| Crystal | Space group | Theory | Result |
|---|---|---|---|
| monoclinic Cd4Zn2Se3STe2 | C2 | DFT-HSE06 | average nearest-neighbor distance around S (CN = 4) 2.498 Å; average nearest-neighbor distance around Se (CN = 4) 2.639 Å |
| BeCu2SnSe3S | P1 | DFT-HSE06 | average nearest-neighbor distance around S (CN = 4) 2.298 Å |
| monoclinic Mg2Zn2SO3 | Cm | DFT-r2SCAN | average nearest-neighbor distance around S (CN = 4) 2.285 Å; average nearest-neighbor distance around O (CN = 4) 2.010 Å |
| triclinic LiCuInAlTe3S | P1 | DFT-HSE06 | average nearest-neighbor distance around S (CN = 4) 2.397 Å |
| monoclinic Cu2ZnSiSeSTe2 | Cm | DFT-HSE06 | average nearest-neighbor distance around S (CN = 4) 2.317 Å; average nearest-neighbor distance around Se (CN = 4) 2.457 Å |
| CuHg2GaTe3S | P1 | DFT-r2SCAN | average nearest-neighbor distance around S (CN = 4) 2.474 Å |
| monoclinic Mg2Hg4Se5S | Cm | DFT-HSE06 | average nearest-neighbor distance around S (CN = 4) 2.529 Å; average nearest-neighbor distance around Se (CN = 4) 2.642 Å |
| triclinic Cu2TlAlSe3S | P1 | DFT-r2SCAN | average nearest-neighbor distance around S (CN = 4) 2.364 Å |
| monoclinic BeCu2GeSe3S | Cm | DFT-r2SCAN | average nearest-neighbor distance around S (CN = 4) 2.233 Å; average nearest-neighbor distance around Se (CN = 4) 2.367 Å |
| orthorhombic Ca2ThTeS3 | Amm2 | DFT-r2SCAN | average nearest-neighbor distance around S (CN = 4) 2.860 Å |
| monoclinic AgInSeS | Pm | DFT-r2SCAN | average nearest-neighbor distance around S (CN = 4) 2.533 Å; average nearest-neighbor distance around Se (CN = 4) 2.650 Å |
| MgZn4S3Te2 | Cm | DFT-HSE06 | average nearest-neighbor distance around S (CN = 4) 2.407 Å |
| Na2InAlSeS3 | P1 | DFT-r2SCAN | average nearest-neighbor distance around S (CN = 4) 2.573 Å |